First-principles data

## Nb2ZrN3 (#129)
r2SCAN results
density of states N(E) averaged over approximately E_F ± 0.4 eV: 0.397 states/eV per atom

## L10 PdMn, biaxially strained by +1% in the (001) plane, cell otherwise fixed
PBEsol results
density of states N(E) averaged over approximately E_F ± 0.4 eV: 0.516 states/eV per atom
frequency of the highest optical mode at Γ in the computed cell: 215.3 1/cm
largest atomic spin magnetic moment: 3.768 μ_B
E_strained − E_unstrained: 2.587 meV/atom
average in-plane normal stress (+ tensile, − compressive): 2.928 GPa
measured: unstrained PdMn (CuAuI type, P4/mmm): ordered moment = 4.4 μB (for Mn, 298 K, neutron diffraction)

## PtCo2Mn9 (#164)
PBEsol results
density of states N(E) averaged over approximately E_F ± 0.4 eV: 1.361 states/eV per atom
arithmetic mean of the Voigt and Reuss shear moduli: 155.0 GPa
polycrystalline Young's modulus (Hill): 396.7 GPa
frequency of the highest optical mode at Γ in the computed cell: 314.2 1/cm
Poisson's ratio (Hill): 0.280
longitudinal wave velocity of the polycrystalline aggregate: 6.962 km/s

## WC (#11)
r2SCAN-L results
density of states N(E) averaged over approximately E_F ± 0.4 eV: 0.429 states/eV per atom

## Ag5ZnHf6 (#35)
HSE06 results
density of states N(E) averaged over approximately E_F ± 0.4 eV: 0.387 states/eV per atom

## SnZrHf2Se8 (#12)
vdW-DF-C09 results
density of states N(E) averaged over approximately E_F ± 0.4 eV: 0.215 states/eV per atom

## AlWSe2S2 (#65)
SOGGA results
density of states N(E) averaged over approximately E_F ± 0.4 eV: 0.549 states/eV per atom
frequency of the highest optical mode at Γ in the computed cell: 432.1 1/cm

## L12 Ni3Co (Pm-3m)
PBEsol+SOC results
density of states N(E) averaged over approximately E_F ± 0.4 eV: 1.414 states/eV per atom
largest atomic spin magnetic moment: 1.692 μ_B
largest orbital moment magnitude on any atom: 0.100 μ_B
measured: Ni3Co (Fm-3m): ordered moment = 1.9 μB (for Co, neutron diffraction)

## Mo2VNbSe8 (#25)
r2SCAN results
density of states N(E) averaged over approximately E_F ± 0.4 eV: 0.407 states/eV per atom
near-E_F spin polarization: -19.07 %
largest atomic spin magnetic moment: 0.924 μ_B

## ordered Ba0.25Sr1.75Au (#156)
r2SCAN results
density of states N(E) averaged over approximately E_F ± 0.4 eV: 0.742 states/eV per atom
frequency of the highest optical mode at Γ in the computed cell: 110.9 1/cm
energy of mixing ΔE_mix (reference states: Ba2Au and Sr2Au, both in space group P-3m1): 2.340 meV/atom

## RuFe2Nb9 (#12), +2% (001) biaxial strain
LDA (VWN) results
density of states N(E) averaged over approximately E_F ± 0.4 eV: 0.863 states/eV per atom

## MoW4Nb (#2)
HSE06 results
density of states N(E) averaged over approximately E_F ± 0.4 eV: 0.315 states/eV per atom